DFT results

Within r2SCAN, Sr₃Ag₄Ga₄ (Immm) is found to have a density of 6.07 g/cm³, an energy above competing phases of 55 meV/atom, a cohesive energy of 2.93 eV/atom and a states at Fermi level of 0.53 per eV per atom.
ZrNbNi₆ (P6̄m2) was studied in revTPSS, where its density equals 9.09 g/cm³ and its states at Fermi level equals 0.61 per eV per atom.
Within r2SCAN, Ca5Zr3F22 (P21212) is found to have a density of 4.06 g/cm³, an energy above competing phases of -9 meV/atom and a cohesive energy of 5.74 eV/atom.
Within r2SCAN, NiVF₆ (R3̄) is found to have a density of 3.91 g/cm³, an energy above competing phases of -23 meV/atom and a cohesive energy of 4.64 eV/atom.
Within r2SCAN+rVV10, Sn3S4 (C2/m) is found to have a density of 4.74 g/cm³, an energy above competing phases of 90 meV/atom and a cohesive energy of 3.65 eV/atom.
LuPt (Pnma) was studied in r2SCAN, where its density equals 14.85 g/cm³, its energy above competing phases equals -84 meV/atom, its cohesive energy equals 6.39 eV/atom and its states at Fermi level equals 0.52 per eV per atom.
Ag₄(SO₄)Se (P2₁3) was studied in r2SCAN, where its density equals 6.29 g/cm³, its energy above competing phases equals -6 meV/atom and its cohesive energy equals 3.58 eV/atom.
W₃Mn₂₀C₆ (R3̄m) was studied in r2SCAN, where its density equals 9.15 g/cm³, its energy above competing phases equals 167 meV/atom, its cohesive energy equals 4.54 eV/atom and its states at Fermi level equals 0.61 per eV per atom.
CdIn2GeN4 (I-42m) was studied in r2SCAN, where its density equals 6.83 g/cm³, its energy above competing phases equals 13 meV/atom and its cohesive energy equals 3.70 eV/atom.
In the lab, Nb5Si3 (P63/mcm) shows a density of 7.05 g/cm³ (hexagonal, stabilized by carbon, nitrogen and boron). Within r2SCAN, γ-Nb₅Si₃ is found to have a density of 7.02 g/cm³, an energy above competing phases of 107 meV/atom, a cohesive energy of 6.40 eV/atom and a states at Fermi level of 0.51 per eV per atom.
TaNb4C5 (Immm) was studied in r2SCAN, where its density equals 9.06 g/cm³, its energy above competing phases equals 12 meV/atom, its cohesive energy equals 7.82 eV/atom and its states at Fermi level equals 0.35 per eV per atom.
MnAl₂ (I4/mmm) was studied in r2SCAN, where its density equals 4.27 g/cm³ and its cohesive energy equals 3.69 eV/atom.
Within r2SCAN+U, KCaV₂F₉ (C222₁) is found to have a density of 3.25 g/cm³ and an energy above competing phases of 10 meV/atom.
Within r2SCAN, AgCuS3 (C2/c) is found to have a density of 4.54 g/cm³, an energy above competing phases of 128 meV/atom, a cohesive energy of 3.16 eV/atom and a states at Fermi level of 0.38 per eV per atom.
Ag₂HgGeTe₂Se₂ (C2) was studied in r2SCAN+rVV10, where its density equals 6.61 g/cm³, its energy above competing phases equals 32 meV/atom and its cohesive energy equals 2.85 eV/atom.
Ba₃(BO₃)As (P6₃/mmc) was studied in r2SCAN, where its density equals 4.91 g/cm³, its energy above competing phases equals -42 meV/atom and its cohesive energy equals 5.48 eV/atom.
AgAl₃As₂Te₂ (Cm) was studied in r2SCAN, where its density equals 4.65 g/cm³, its energy above competing phases equals 84 meV/atom and its cohesive energy equals 3.44 eV/atom.
Cu2Ta4O11 (C2/c) was studied in r2SCAN, where its density equals 8.17 g/cm³, its energy above competing phases equals 36 meV/atom and its cohesive energy equals 6.77 eV/atom.
As measured, AgI (cubic) has a density of 5.683 g/cm³ (303 K). As measured, AgI (phase not stated) has a cohesive energy of 109 kcal/mol (four-coordinate structure). Within r2SCAN+rVV10, AgI (P6₃mc) is found to have a density of 6.13 g/cm³, an energy above competing phases of -96 meV/atom and a cohesive energy of 2.58 eV/atom.
CsAgTe₂ (C2/m) was studied in r2SCAN+rVV10, where its density equals 5.65 g/cm³, its energy above competing phases equals 20 meV/atom and its cohesive energy equals 2.85 eV/atom.
Fe₅Zn₄ (I4/mmm) was studied in r2SCAN, where its density equals 7.97 g/cm³, its energy above competing phases equals 34 meV/atom, its cohesive energy equals 3.23 eV/atom and its states at Fermi level equals 0.55 per eV per atom.
Within r2SCAN, Ti3Mo3B4 (Amm2) is found to have a density of 6.98 g/cm³, an energy above competing phases of 17 meV/atom, a cohesive energy of 6.28 eV/atom and a states at Fermi level of 0.35 per eV per atom.
Zr₅Ga₄ (P6₃/mcm) was studied in PBEsol, where its density equals 7.21 g/cm³, its energy above competing phases equals 29 meV/atom and its states at Fermi level equals 1.08 per eV per atom.
Mg₂Zr (I4/mmm) was studied in r2SCAN, where its density equals 3.49 g/cm³, its energy above competing phases equals 10 meV/atom and its states at Fermi level equals 0.35 per eV per atom.
Sc₃CoGe₃ (C2/m) was studied in r2SCAN, where its density equals 5.56 g/cm³, its energy above competing phases equals 4 meV/atom, its cohesive energy equals 4.87 eV/atom and its states at Fermi level equals 0.43 per eV per atom.
Within revTPSS, Y4ZnGa3 (Imm2) is found to have a density of 5.60 g/cm³ and a states at Fermi level of 0.99 per eV per atom.
Cu₂AlBS₄ (I4̄) was studied in r2SCAN, where its density equals 3.77 g/cm³, its energy above competing phases equals 12 meV/atom and its cohesive energy equals 4.36 eV/atom.
SrGa₂Te₄ (Cccm) was studied in r2SCAN, where its density equals 5.18 g/cm³, its energy above competing phases equals -20 meV/atom and its cohesive energy equals 3.26 eV/atom.
Within r2SCAN+rVV10, K2SnO2 (P-1) is found to have a density of 3.59 g/cm³, an energy above competing phases of -7 meV/atom and a cohesive energy of 3.78 eV/atom.
Si(CN₂)₂ (Pn3̄m) was studied in r2SCAN, where its density equals 1.23 g/cm³, its energy above competing phases equals 222 meV/atom and its cohesive energy equals 5.79 eV/atom.
Ag₂HgSiTe₃Se (Cm) was studied in r2SCAN+rVV10, where its density equals 6.42 g/cm³, its energy above competing phases equals 45 meV/atom and its cohesive energy equals 2.91 eV/atom.
Within r2SCAN+U, Co₄InO₈ (F4̄3m) is found to have a density of 5.82 g/cm³ and an energy above competing phases of 110 meV/atom.